Relaxed structures from a DFT study of these cases:
- H2 adsorbed on a full inhibitor layer of butylphosphonic acid (bound by BuPO3H2 + H* → PC4H10O3* + H2; 5.1 per nm²) on Si(100)-(2×1), with one H on each dimer atom
- the reaction C4H10O3P* + H2 → BuPO3H2 + H* at a full inhibitor layer of butylphosphonic acid (bound by BuPO3H2 + H* → PC4H10O3* + H2; 5.1 per nm²) on Si(100)-(2×1), with one H on each dimer atom

They can include metastable forms and reference structures, such as a clean host or a free molecule. Learned potentials proposed many of the starting structures, and made any amorphous part.

A slab (C24H80O18P6Si56), relaxed in r2SCAN+rVV10 with the first 32 atoms held:
184
Lattice="10.8715 0 0 0 10.8715 0 0 0 32.5" pbc="T T F"
H 0.806 0.806 6.005
H 6.239 0.804 6
H 1.912 1.912 6.005
H 7.35 1.914 6
H 3.524 3.524 6.005
H 8.957 3.522 6
H 4.63 4.63 6.005
H 10.068 4.632 6
H 0.804 6.239 6
H 6.242 6.242 6.005
H 7.348 7.348 6.005
H 1.914 7.35 6
H 3.522 8.957 6
H 8.959 8.959 6.005
H 4.632 10.068 6
H 10.066 10.066 6.005
Si 0 0 6.928
Si 5.436 0 6.928
Si 2.718 2.718 6.928
Si 8.154 2.718 6.928
Si 0 5.436 6.928
Si 5.436 5.436 6.928
Si 2.718 8.154 6.928
Si 8.154 8.154 6.928
Si 4.077 1.359 8.287
Si 9.513 1.359 8.287
Si 1.359 4.077 8.287
Si 6.795 4.077 8.287
Si 4.077 6.795 8.287
Si 9.513 6.795 8.287
Si 1.359 9.513 8.287
Si 6.795 9.513 8.287
Si 5.457 2.7 9.642
Si 10.84 2.75 9.636
Si 2.693 5.455 9.646
Si 0.023 8.123 9.642
Si 5.424 8.175 9.644
Si 2.748 10.843 9.633
Si 8.136 0.013 9.652
Si 8.164 5.428 9.65
Si 1.359 1.357 10.882
Si 4.077 4.079 10.927
Si 9.514 9.488 10.932
Si 6.792 6.809 10.955
Si 6.797 1.366 11.073
Si 9.502 4.09 11.074
Si 1.346 6.782 11.085
Si 4.095 9.514 11.07
Si 0.013 0.004 12.203
Si 2.707 2.698 12.214
Si 5.419 5.444 12.265
Si 8.178 8.138 12.305
Si 2.735 8.143 12.443
Si 5.44 0.017 12.475
Si 8.142 2.738 12.468
Si 10.853 5.423 12.498
Si 9.607 1.315 13.666
Si 4.003 1.44 13.713
Si 1.415 3.967 13.694
Si 6.702 4.143 13.739
Si 1.352 9.604 13.665
Si 4.117 6.742 13.754
Si 9.453 6.823 13.827
Si 6.882 9.498 13.751
Si 0.502 2.179 14.943
Si 4.895 3.229 14.943
Si 3.167 4.923 14.93
Si 5.942 7.701 14.902
Si 10.445 8.7 14.852
Si 8.76 10.388 14.887
Si 2.243 0.493 14.952
Si 7.58 5.929 14.999
H 0.018 2.515 16.3
H 5.288 2.797 16.303
O 2.464 5.296 16.421
O 5.55 8.261 16.45
O 2.789 10.817 16.449
O 0.04 8.526 16.48
O 8.776 10.768 16.512
O 7.708 5.53 16.615
O 10.387 6.086 16.68
O 8.244 3.104 17.012
O 4.961 5.914 17.069
O 2.649 2.927 17.2
H 0.12 5.078 17.304
H 7.401 1.996 17.423
P 10.276 7.407 17.391
P 4.817 7.341 17.509
O 3.333 7.711 17.542
P 2.173 4.298 17.591
P 7.709 4.35 17.639
O 8.793 7.769 17.612
H 5.631 4.903 17.712
O 7.018 1.114 17.816
P 8.215 0.141 17.949
H 1.898 1.952 17.906
O 0.655 4.333 17.868
P 2.667 0.027 18.013
H 2.92 8.581 18.031
O 6.246 4.172 18.141
H 8.413 8.657 18.078
H 4.474 1.545 18.21
H 5.005 10.753 18.273
O 1.585 1.074 18.375
H 9.746 1.878 18.433
C 4.238 0.568 18.639
O 2.291 9.577 18.614
O 7.788 9.732 18.604
H 10.429 0.292 18.682
H 1.338 7.425 18.708
C 9.539 0.894 18.862
C 0.278 7.349 18.948
H 8.705 5.983 19.009
H 6.627 7.303 18.998
C 5.629 7.754 19.046
H 5.812 8.83 19.002
H 3.999 4.535 19.073
H 9.609 4.469 19.076
C 2.945 4.816 19.121
C 8.606 4.901 19.105
H 2.888 5.903 19.194
H 0.112 6.329 19.31
H 0.103 9.361 19.701
C 10.77 8.343 20.037
C 4.225 0.621 20.17
H 2.2 3.076 20.181
H 5.833 2.037 20.281
C 2.275 4.159 20.33
C 4.923 7.403 20.348
H 3.895 7.786 20.325
H 9.697 8.28 20.256
H 6.333 0.368 20.442
C 9.238 0.974 20.357
H 1.245 4.52 20.419
C 7.91 4.601 20.435
H 6.901 5.025 20.418
H 3.43 1.297 20.506
H 8.285 1.489 20.52
H 4.852 6.319 20.472
H 7.779 3.523 20.573
H 3.971 10.504 20.572
C 5.558 1.081 20.743
H 10.454 2.704 20.732
H 9.105 10.834 20.757
H 0.415 1.189 20.976
H 1.772 8.092 21.037
C 10.328 1.694 21.139
C 0.709 8.061 21.299
H 8.88 6.243 21.428
H 5.786 9.078 21.377
H 4.062 4.102 21.527
C 5.652 8.004 21.545
C 3.024 4.444 21.626
C 8.676 5.181 21.62
H 0.502 7.038 21.638
H 6.664 7.584 21.598
H 9.654 4.693 21.702
H 3.07 5.527 21.781
H 0.704 10.063 22.115
C 5.528 1.213 22.258
C 0.43 9.05 22.419
C 9.996 1.759 22.623
H 4.794 1.959 22.575
H 5.258 0.266 22.733
H 6.501 1.515 22.654
H 2.306 2.7 22.695
H 10.241 9.057 22.681
H 9.043 2.269 22.782
C 2.369 3.783 22.828
H 3.916 8.216 22.822
C 7.907 5.038 22.926
H 6.963 5.586 22.881
C 4.916 7.772 22.856
H 9.904 0.756 23.046
H 1.35 4.157 22.966
H 7.685 9.885 23
H 7.665 3.992 23.13
H 4.793 6.705 23.059
H 10.758 2.292 23.192
H 0.996 8.807 23.322
H 7.806 9.543 23.648
H 2.923 3.977 23.748
H 5.448 8.213 23.7
H 8.476 5.421 23.776

A slab (C24H80O18P6Si56), relaxed in r2SCAN+rVV10 with the first 32 atoms held:
184
Lattice="10.8715 0 0 0 10.8715 0 0 0 32.5" pbc="T T F"
H 0.806 0.806 6.005
H 6.239 0.804 6
H 1.912 1.912 6.005
H 7.35 1.914 6
H 3.524 3.524 6.005
H 8.957 3.522 6
H 4.63 4.63 6.005
H 10.068 4.632 6
H 0.804 6.239 6
H 6.242 6.242 6.005
H 7.348 7.348 6.005
H 1.914 7.35 6
H 3.522 8.957 6
H 8.959 8.959 6.005
H 4.632 10.068 6
H 10.066 10.066 6.005
Si 0 0 6.928
Si 5.436 0 6.928
Si 2.718 2.718 6.928
Si 8.154 2.718 6.928
Si 0 5.436 6.928
Si 5.436 5.436 6.928
Si 2.718 8.154 6.928
Si 8.154 8.154 6.928
Si 4.077 1.359 8.287
Si 9.513 1.359 8.287
Si 1.359 4.077 8.287
Si 6.795 4.077 8.287
Si 4.077 6.795 8.287
Si 9.513 6.795 8.287
Si 1.359 9.513 8.287
Si 6.795 9.513 8.287
Si 5.457 2.7 9.643
Si 10.84 2.75 9.636
Si 2.692 5.457 9.645
Si 0.023 8.123 9.644
Si 5.424 8.174 9.644
Si 2.747 10.843 9.634
Si 8.138 0.012 9.651
Si 8.165 5.427 9.65
Si 1.358 1.358 10.884
Si 4.077 4.082 10.923
Si 9.513 9.487 10.935
Si 6.792 6.808 10.955
Si 6.8 1.364 11.072
Si 9.504 4.091 11.075
Si 1.347 6.782 11.087
Si 4.093 9.512 11.07
Si 0.011 0.003 12.206
Si 2.706 2.704 12.21
Si 5.419 5.445 12.264
Si 8.175 8.136 12.306
Si 2.736 8.141 12.448
Si 5.442 0.012 12.471
Si 8.145 2.736 12.466
Si 10.855 5.426 12.5
Si 9.604 1.314 13.669
Si 4.009 1.445 13.699
Si 1.418 3.97 13.697
Si 6.704 4.14 13.733
Si 1.351 9.605 13.668
Si 4.121 6.74 13.76
Si 9.452 6.824 13.828
Si 6.878 9.492 13.754
Si 2.252 0.503 14.936
Si 0.504 2.178 14.939
Si 4.905 3.222 14.943
Si 3.179 4.915 14.932
Si 5.944 7.694 14.918
Si 10.438 8.706 14.855
Si 8.745 10.393 14.895
Si 7.585 5.917 15.003
H 0.029 2.504 16.302
H 5.299 2.788 16.303
O 2.492 5.276 16.431
O 2.842 10.863 16.429
O 5.545 8.253 16.465
O 0.043 8.515 16.477
O 8.703 10.794 16.514
O 7.734 5.479 16.605
O 10.42 6.066 16.647
O 8.203 3.045 17.049
O 4.986 5.893 17.051
O 2.695 2.911 17.23
H 0.148 5.053 17.272
P 10.287 7.378 17.37
H 7.356 1.96 17.525
P 4.838 7.311 17.525
P 2.197 4.279 17.599
O 3.359 7.67 17.608
O 8.8 7.731 17.579
P 7.718 4.321 17.655
H 5.645 4.912 17.725
O 0.672 4.302 17.841
O 6.994 1.079 17.94
H 1.945 1.944 17.915
P 8.198 0.104 17.979
H 2.868 8.566 18.02
P 2.638 10.858 17.984
H 8.417 8.616 18.058
O 6.263 4.201 18.195
H 4.984 10.664 18.26
O 1.597 1.064 18.365
H 4.434 1.432 18.507
H 9.737 1.83 18.477
O 2.16 9.525 18.481
O 7.795 9.672 18.602
H 10.434 0.24 18.667
C 4.2 0.389 18.733
H 1.336 7.387 18.706
C 9.544 0.832 18.88
C 0.275 7.307 18.935
H 6.7 7.263 18.946
H 9.684 4.504 18.98
H 8.705 5.972 18.991
H 3.997 4.571 19.102
C 2.934 4.819 19.137
C 8.667 4.885 19.078
C 5.689 7.671 19.054
H 5.828 8.754 19.073
H 2.843 5.904 19.198
H 0.108 6.285 19.287
H 0.069 9.313 19.699
C 10.755 8.29 20.03
H 5.661 2.525 20.129
C 4.126 0.113 20.242
H 9.683 8.208 20.249
H 2.392 3.069 20.297
H 1.196 4.347 20.331
C 9.259 0.867 20.38
C 2.274 4.158 20.35
C 8.084 4.537 20.448
H 5.007 6.113 20.393
C 5.046 7.204 20.352
H 4.007 7.554 20.399
H 3.957 9.914 20.391
H 6.257 0.116 20.545
H 7.048 4.882 20.506
H 8.289 1.341 20.566
H 8.049 3.453 20.589
H 3.247 0.617 20.665
H 10.419 2.631 20.765
H 9.171 10.714 20.758
C 5.367 0.552 21.012
H 0.436 1.145 20.98
H 1.761 8.105 21.035
C 5.507 2.063 21.107
C 10.333 1.613 21.161
H 9.024 6.245 21.347
C 0.698 8.011 21.288
H 5.932 8.815 21.457
H 4.606 2.494 21.551
H 9.907 4.751 21.579
C 8.897 5.178 21.568
H 0.542 6.969 21.592
H 6.825 7.318 21.551
C 5.81 7.734 21.56
H 6.349 2.345 21.743
H 3.931 4.513 21.676
C 2.849 4.677 21.662
H 2.709 5.762 21.71
H 5.307 0.135 22.023
H 0.575 9.981 22.166
C 0.361 8.945 22.438
C 10.019 1.65 22.65
H 10.172 8.882 22.697
H 9.028 2.077 22.822
H 2.342 2.935 22.848
C 2.21 4.02 22.875
H 1.136 4.22 22.904
C 8.25 5.023 22.938
C 5.119 7.417 22.879
H 4.123 7.868 22.91
H 7.601 10.134 22.925
H 7.27 5.502 22.96
H 4.994 6.341 23.016
H 10.013 0.645 23.075
H 10.742 2.247 23.208
H 8.106 3.972 23.193
H 0.938 8.708 23.333
H 7.634 9.938 23.641
H 8.861 5.474 23.722
H 5.685 7.8 23.73
H 2.643 4.388 23.807

A slab (C24H78O18P6Si56), relaxed in r2SCAN+rVV10 with the first 32 atoms held:
182
Lattice="10.8715 0 0 0 10.8715 0 0 0 32.5" pbc="T T F"
H 0.806 0.806 6.005
H 6.239 0.804 6
H 1.912 1.912 6.005
H 7.35 1.914 6
H 3.524 3.524 6.005
H 8.957 3.522 6
H 4.63 4.63 6.005
H 10.068 4.632 6
H 0.804 6.239 6
H 6.242 6.242 6.005
H 7.348 7.348 6.005
H 1.914 7.35 6
H 3.522 8.957 6
H 8.959 8.959 6.005
H 4.632 10.068 6
H 10.066 10.066 6.005
Si 0 0 6.928
Si 5.436 0 6.928
Si 2.718 2.718 6.928
Si 8.154 2.718 6.928
Si 0 5.436 6.928
Si 5.436 5.436 6.928
Si 2.718 8.154 6.928
Si 8.154 8.154 6.928
Si 4.077 1.359 8.287
Si 9.513 1.359 8.287
Si 1.359 4.077 8.287
Si 6.795 4.077 8.287
Si 4.077 6.795 8.287
Si 9.513 6.795 8.287
Si 1.359 9.513 8.287
Si 6.795 9.513 8.287
Si 5.456 2.7 9.642
Si 10.84 2.75 9.636
Si 8.163 5.428 9.65
Si 2.693 5.455 9.647
Si 0.023 8.123 9.643
Si 5.424 8.175 9.644
Si 2.748 10.843 9.633
Si 8.136 0.013 9.652
Si 1.36 1.358 10.881
Si 4.076 4.079 10.928
Si 9.513 9.488 10.932
Si 6.792 6.809 10.955
Si 6.797 1.367 11.073
Si 9.501 4.09 11.073
Si 1.346 6.782 11.085
Si 4.095 9.515 11.07
Si 0.013 0.004 12.201
Si 2.706 2.698 12.215
Si 5.419 5.445 12.266
Si 8.176 8.139 12.305
Si 2.735 8.144 12.443
Si 5.439 0.017 12.476
Si 8.142 2.739 12.467
Si 10.852 5.423 12.497
Si 9.607 1.317 13.662
Si 4.001 1.439 13.715
Si 1.414 3.968 13.694
Si 6.702 4.143 13.74
Si 1.352 9.605 13.665
Si 4.116 6.743 13.755
Si 9.452 6.823 13.826
Si 6.881 9.499 13.751
Si 0.501 2.18 14.942
Si 4.894 3.23 14.943
Si 3.166 4.924 14.93
Si 5.94 7.702 14.905
Si 10.445 8.698 14.85
Si 8.763 10.387 14.881
Si 2.239 0.494 14.954
Si 7.579 5.932 14.998
H 0.017 2.516 16.299
H 5.286 2.797 16.303
O 2.462 5.298 16.42
O 5.548 8.26 16.453
O 0.038 8.526 16.48
O 2.777 10.816 16.453
O 8.789 10.771 16.506
O 7.707 5.537 16.615
O 10.387 6.086 16.682
O 8.255 3.112 17.007
O 4.957 5.915 17.078
O 2.647 2.93 17.2
H 0.117 5.082 17.306
H 7.41 2.003 17.406
P 10.275 7.408 17.392
P 4.813 7.344 17.514
O 3.329 7.716 17.546
P 2.172 4.301 17.591
P 7.712 4.354 17.637
O 8.793 7.769 17.614
H 5.632 4.902 17.71
O 7.022 1.12 17.793
P 8.214 0.143 17.938
H 1.901 1.956 17.912
O 0.654 4.337 17.872
P 2.661 0.028 18.018
H 2.914 8.584 18.036
O 6.248 4.167 18.132
H 8.406 8.661 18.07
H 4.48 1.534 18.2
H 4.999 10.739 18.258
O 1.587 1.081 18.385
H 9.759 1.867 18.432
C 4.241 0.56 18.632
O 2.282 9.58 18.621
O 7.776 9.735 18.585
H 10.421 0.272 18.687
H 1.333 7.454 18.725
C 9.537 0.886 18.861
H 8.714 5.98 19.017
H 6.623 7.308 19.001
C 0.273 7.35 18.952
H 5.81 8.835 19.002
H 4.003 4.544 19.064
H 9.6 4.456 19.09
C 2.947 4.817 19.119
C 8.602 4.899 19.109
C 5.626 7.759 19.051
H 2.882 5.902 19.2
H 0.127 6.322 19.299
H 0.056 9.346 19.74
C 10.727 8.319 20.051
C 4.246 0.613 20.163
H 2.202 3.064 20.159
H 9.649 8.239 20.238
H 5.896 1.98 20.255
C 2.291 4.144 20.328
H 3.899 7.806 20.34
H 6.349 0.298 20.4
C 9.229 0.972 20.355
H 1.266 4.513 20.442
C 7.884 4.602 20.428
H 6.887 5.053 20.405
C 4.923 7.413 20.356
H 3.476 1.314 20.507
H 8.297 1.525 20.514
H 7.72 3.526 20.549
H 4.842 6.33 20.479
H 3.967 10.504 20.568
C 5.601 1.031 20.717
H 10.527 2.642 20.731
H 9.052 10.838 20.75
H 0.407 1.089 20.996
C 10.345 1.644 21.145
H 1.7 8.121 21.119
C 0.629 8.022 21.331
H 5.819 9.076 21.377
H 4.102 4.051 21.484
H 8.878 6.202 21.464
C 5.669 8.005 21.548
C 3.067 4.392 21.615
C 8.647 5.142 21.632
H 0.466 6.974 21.614
H 6.674 7.567 21.595
H 9.613 4.63 21.719
H 3.12 5.471 21.799
C 5.603 1.156 22.234
H 0.462 9.978 22.236
C 0.245 8.937 22.482
H 6.599 1.399 22.612
C 10.002 1.74 22.624
H 4.92 1.94 22.569
H 2.361 2.621 22.645
H 5.288 0.222 22.708
H 10.047 8.865 22.7
H 9.095 2.331 22.772
C 2.434 3.699 22.811
H 3.947 8.254 22.838
C 7.855 4.991 22.924
H 6.922 5.558 22.874
C 4.937 7.788 22.864
H 9.817 0.75 23.048
H 1.422 4.073 22.985
H 7.588 3.947 23.103
H 4.792 6.724 23.068
H 10.801 2.206 23.201
H 0.789 8.688 23.395
H 3.012 3.858 23.724
H 5.485 8.216 23.705
H 8.417 5.346 23.789

A slab (C20H69O15P5Si56), relaxed in r2SCAN+rVV10 with the first 32 atoms held:
165
Lattice="10.8715 0 0 0 10.8715 0 0 0 32.5" pbc="T T F"
H 0.806 0.806 6.005
H 6.239 0.804 6
H 1.912 1.912 6.005
H 7.35 1.914 6
H 3.524 3.524 6.005
H 8.957 3.522 6
H 4.63 4.63 6.005
H 10.068 4.632 6
H 0.804 6.239 6
H 6.242 6.242 6.005
H 7.348 7.348 6.005
H 1.914 7.35 6
H 3.522 8.957 6
H 8.959 8.959 6.005
H 4.632 10.068 6
H 10.066 10.066 6.005
Si 0 0 6.928
Si 5.436 0 6.928
Si 2.718 2.718 6.928
Si 8.154 2.718 6.928
Si 0 5.436 6.928
Si 5.436 5.436 6.928
Si 2.718 8.154 6.928
Si 8.154 8.154 6.928
Si 4.077 1.359 8.287
Si 9.513 1.359 8.287
Si 1.359 4.077 8.287
Si 6.795 4.077 8.287
Si 4.077 6.795 8.287
Si 9.513 6.795 8.287
Si 1.359 9.513 8.287
Si 6.795 9.513 8.287
Si 8.135 0.016 9.641
Si 5.453 2.699 9.648
Si 10.844 2.746 9.633
Si 2.692 5.462 9.636
Si 0.023 8.12 9.649
Si 5.422 8.172 9.647
Si 2.758 10.838 9.637
Si 8.16 5.434 9.655
Si 1.379 1.366 10.878
Si 4.075 4.099 10.918
Si 9.499 9.491 10.924
Si 6.78 6.81 10.97
Si 6.793 1.346 11.072
Si 9.508 4.092 11.064
Si 1.363 6.781 11.09
Si 4.093 9.499 11.086
Si 2.708 2.736 12.212
Si 0.037 10.857 12.167
Si 5.4 5.446 12.287
Si 8.15 8.164 12.31
Si 8.139 2.735 12.437
Si 10.868 5.422 12.487
Si 2.754 8.119 12.483
Si 5.447 10.86 12.491
Si 9.628 1.31 13.59
Si 4.017 1.46 13.669
Si 1.419 3.981 13.731
Si 6.712 4.141 13.721
Si 1.339 9.585 13.664
Si 4.131 6.719 13.843
Si 9.444 6.828 13.762
Si 6.841 9.454 13.834
Si 10.419 8.676 14.849
Si 8.763 10.406 14.82
Si 2.267 0.5 14.88
Si 0.495 2.165 14.923
Si 4.914 3.227 14.938
Si 3.179 4.884 15.019
Si 7.651 5.886 14.975
Si 5.971 7.61 15.054
H 10.825 2.509 16.261
H 5.26 2.84 16.334
H 8.001 5.394 16.323
O 3.005 10.86 16.296
O 8.782 0.136 16.398
O 10.854 8.446 16.466
O 2.589 5.153 16.579
O 5.599 8.015 16.653
H 6.651 1.882 16.866
O 10.286 6.027 16.937
O 5.366 5.538 17.145
O 2.42 2.708 17.181
O 6.646 1.061 17.38
P 10.141 7.427 17.434
O 8.63 7.842 17.419
H 0.206 5.08 17.608
P 8.035 0.39 17.736
P 2.229 4.104 17.703
P 5.251 6.891 17.748
P 2.68 10.507 17.791
H 1.777 1.545 17.868
H 8.34 8.71 17.86
H 9.124 2.477 17.952
O 2.28 9.087 17.972
H 3.25 8.054 18.064
O 1.534 0.61 18.228
O 0.78 4.403 18.162
H 4.99 10.375 18.205
O 3.849 7.242 18.308
O 7.764 10.012 18.493
H 4.358 1.082 18.628
C 9.026 1.596 18.597
C 4.162 0.009 18.709
H 10.032 1.176 18.699
H 4.266 4.129 18.875
H 7.311 6.703 18.879
H 1.007 7.416 18.989
H 10.846 9.774 19.039
C 6.349 7.139 19.148
C 10.809 7.624 19.076
C 3.232 4.338 19.161
H 6.506 8.216 19.264
H 3.181 5.387 19.454
H 10.365 6.809 19.66
C 10.577 8.979 19.739
H 7.42 2.351 19.833
C 8.443 1.977 19.957
H 2.763 2.382 19.98
H 9.337 3.93 20.035
H 9.516 9.105 19.972
H 3.941 9.336 20.187
C 4.069 10.424 20.165
C 2.761 3.43 20.3
H 5.659 5.463 20.332
H 6.197 10.435 20.448
C 5.843 6.535 20.455
H 8.371 1.082 20.584
H 1.723 3.672 20.552
H 3.176 10.848 20.641
C 9.285 3.033 20.663
H 4.882 6.984 20.726
H 10.314 2.67 20.753
H 1.588 8.959 20.758
H 0.693 0.425 20.899
H 5.399 1.02 21.005
C 0.537 9.142 21.005
C 5.307 10.8 20.971
H 4.665 3.318 21.296
H 7.78 6.229 21.338
C 3.627 3.572 21.547
C 6.844 6.743 21.588
C 0.384 10.529 21.614
H 7.092 7.809 21.657
H 0.251 8.375 21.735
H 3.64 4.621 21.861
H 10.214 10.728 21.884
C 8.728 3.377 22.036
H 7.698 3.735 21.96
H 3.118 1.642 22.383
H 5.196 9.146 22.364
C 5.264 10.237 22.385
H 9.313 4.157 22.527
H 0.989 10.646 22.516
H 8.725 2.5 22.688
C 3.138 2.691 22.686
H 6.06 5.185 22.88
C 6.319 6.246 22.928
H 4.396 10.607 22.936
H 2.123 2.965 22.983
H 6.157 10.504 22.953
H 5.416 6.789 23.219
H 3.779 2.772 23.566
H 7.056 6.373 23.723

A slab (C20H69O15P5Si56), relaxed in r2SCAN+rVV10 with the first 32 atoms held:
165
Lattice="10.8715 0 0 0 10.8715 0 0 0 32.5" pbc="T T F"
H 0.806 0.806 6.005
H 6.239 0.804 6
H 1.912 1.912 6.005
H 7.35 1.914 6
H 3.524 3.524 6.005
H 8.957 3.522 6
H 4.63 4.63 6.005
H 10.068 4.632 6
H 0.804 6.239 6
H 6.242 6.242 6.005
H 7.348 7.348 6.005
H 1.914 7.35 6
H 3.522 8.957 6
H 8.959 8.959 6.005
H 4.632 10.068 6
H 10.066 10.066 6.005
Si 0 0 6.928
Si 5.436 0 6.928
Si 2.718 2.718 6.928
Si 8.154 2.718 6.928
Si 0 5.436 6.928
Si 5.436 5.436 6.928
Si 2.718 8.154 6.928
Si 8.154 8.154 6.928
Si 4.077 1.359 8.287
Si 9.513 1.359 8.287
Si 1.359 4.077 8.287
Si 6.795 4.077 8.287
Si 4.077 6.795 8.287
Si 9.513 6.795 8.287
Si 1.359 9.513 8.287
Si 6.795 9.513 8.287
Si 8.135 0.016 9.64
Si 5.454 2.699 9.648
Si 10.843 2.747 9.634
Si 2.692 5.462 9.636
Si 0.024 8.12 9.65
Si 5.422 8.172 9.648
Si 2.758 10.838 9.637
Si 8.16 5.435 9.656
Si 1.379 1.367 10.877
Si 4.075 4.1 10.917
Si 9.498 9.49 10.921
Si 6.78 6.81 10.972
Si 6.794 1.346 11.071
Si 9.51 4.095 11.066
Si 1.364 6.781 11.091
Si 4.091 9.497 11.086
Si 2.708 2.737 12.209
Si 0.036 10.857 12.163
Si 5.401 5.445 12.288
Si 8.15 8.166 12.31
Si 8.141 2.735 12.435
Si 10.87 5.426 12.491
Si 2.752 8.116 12.486
Si 5.446 10.858 12.487
Si 9.629 1.31 13.585
Si 4.018 1.459 13.661
Si 1.423 3.981 13.732
Si 6.715 4.139 13.72
Si 1.335 9.586 13.662
Si 4.131 6.715 13.846
Si 9.446 6.836 13.766
Si 6.838 9.454 13.834
Si 8.748 10.423 14.826
Si 2.27 0.497 14.871
Si 0.497 2.162 14.919
Si 4.923 3.215 14.938
Si 10.411 8.693 14.856
Si 3.189 4.873 15.021
Si 7.655 5.884 14.972
Si 5.973 7.606 15.055
H 10.825 2.505 16.256
H 5.274 2.804 16.325
H 8.005 5.394 16.321
O 3.014 10.848 16.282
O 8.716 0.204 16.383
O 10.862 8.455 16.468
O 2.6 5.138 16.582
O 5.609 8.002 16.659
O 10.32 6.02 16.897
H 6.696 1.932 17.01
O 5.367 5.524 17.133
O 2.418 2.69 17.179
P 10.167 7.41 17.421
O 8.655 7.816 17.426
O 6.7 1.143 17.572
H 0.221 5.068 17.586
P 2.235 4.087 17.702
P 5.268 6.872 17.75
P 8.082 0.399 17.787
P 2.698 10.479 17.774
H 1.792 1.518 17.867
H 8.373 8.691 17.862
O 2.299 9.058 17.944
H 9.271 2.427 18.027
H 3.269 8.03 18.066
O 1.555 0.58 18.226
O 0.786 4.396 18.156
H 5.012 10.353 18.174
O 3.88 7.234 18.337
O 7.82 9.993 18.498
H 4.372 1.053 18.615
C 9.163 1.527 18.644
H 10.153 1.064 18.688
C 4.183 10.849 18.687
H 7.342 6.655 18.846
H 4.272 4.09 18.869
H 1.046 7.357 18.96
C 6.388 7.094 19.137
C 10.85 7.568 19.06
H 0.04 9.718 19.094
C 3.241 4.312 19.159
H 6.554 8.167 19.269
H 3.204 5.362 19.451
H 10.408 6.74 19.627
C 10.631 8.903 19.767
C 8.656 1.886 20.041
H 7.65 2.315 19.974
H 2.744 2.362 19.975
H 9.571 9.035 20.003
H 9.672 3.778 20.127
C 4.102 10.381 20.141
H 3.978 9.293 20.156
C 2.763 3.409 20.299
H 5.693 5.402 20.296
C 5.9 6.468 20.441
H 6.232 10.403 20.407
H 8.565 0.974 20.641
H 1.731 3.669 20.557
H 3.211 10.799 20.626
C 9.585 2.873 20.738
H 4.953 6.927 20.745
H 10.591 2.444 20.781
H 1.642 8.824 20.782
C 5.344 10.757 20.94
H 0.763 0.291 21.017
H 5.429 0.978 20.983
C 0.594 9.007 21.038
H 4.67 3.268 21.282
H 7.856 6.119 21.261
C 3.637 3.531 21.541
C 6.931 6.629 21.554
H 7.188 7.69 21.654
H 0.3 8.214 21.735
C 0.456 10.369 21.704
H 3.663 4.578 21.864
H 10.291 10.564 21.994
C 9.108 3.223 22.14
H 8.105 3.657 22.116
H 5.259 9.09 22.319
C 5.316 10.181 22.349
H 3.121 1.597 22.366
H 9.77 3.947 22.62
H 1.073 10.445 22.603
C 3.144 2.645 22.675
H 9.069 2.334 22.775
H 6.178 5.028 22.809
C 6.44 6.086 22.888
H 4.449 10.539 22.909
H 6.211 10.452 22.913
H 2.129 2.92 22.972
H 5.545 6.619 23.221
H 3.784 2.72 23.556
H 7.197 6.184 23.668
